Calculated properties

PBEsol gives PbZnSe$_{2}$ in No. 166 a mean atomic volume of 23.0 Å³ per atom.

PBEsol gives CuPt-ordered InGaSb$_{2}$ (ε$_{biax}$ = -2.4% in the (0001) plane) (remark: without LO-TO splitting) a highest optical phonon frequency at Γ of 211 cm⁻¹.

PET-OMAD-S (machine-learned potential) predicts that HfZrO4 in Pc (-0.8% biaxial strain in the (001) plane) has an E$_{strain}$ of 1.682 meV per atom and an average of the two in-plane principal stresses (tension taken as positive) of -3.053 GPa.

PBEsol predicts that Li2SnCSiO7 in P21/m has a calculated density of 3.340 g/cm³, a mean nearest-neighbour distance of 1.606 Å, a lattice parameter along the a axis of 5.090 Å, a cell length b of 6.527 Å, a unit cell dimension c of 8.536 Å and an angle β between the conventional lattice vectors a and c of 93.33 deg.

MACE-MPA-0 (machine-learned potential) gives Ba$_{2}$AlTaO$_{6}$ (barium aluminum tantalate) in No. 123 (ε$_{biax}$ = -2% in the (001) plane) a mean atomic volume of 13.2 Å³ per atom.

PBE gives ZrSi$_{5}$C$_{3}$Ge$_{3}$ in No. 156 a mean atomic volume of 16.6 Å³ per atom.

rev-vdW-DF2 predicts that HfTa$_{5}$C$_{6}$ in No. 12 has a density of states within about 0.4 eV of the Fermi energy of 0.298 states/eV per atom.

PET-OMAD-S (machine-learned potential) predicts that HfZr$_{2}$N$_{3}$ in No. 8 (under uniaxial strain of +1.2% in the [001] direction) has an E$_{strain}$ of 1.780 meV per atom and a uniaxial stress (tension positive) of 3.999 GPa.

PBE predicts that GaAl$_{2}$B$_{2}$N$_{5}$ in No. 160 (under uniaxial strain of -1.2% in the [0001] direction) has a mean ε$_{trans}$ of 0.214 %.

PW91 predicts that InGa$_{3}$C$_{3}$ in No. 187 (remark: doubtful: it includes the strain energy of another functional's geometry) has a ΔE$_{f}$ of 0.68 eV per atom.

MACE-MPA-0 (machine-learned potential) predicts that Sc$_{3}$Zn$_{2}$InO$_{8}$ in No. 8 (remark: without LO-TO splitting) has a highest optical phonon frequency at Γ of 640 cm⁻¹.

LAK predicts that Au5Sb in R32 (remark: doubtful: it includes the strain energy of another functional's geometry) has a ΔE$_{f}$ of 0.20 eV per atom.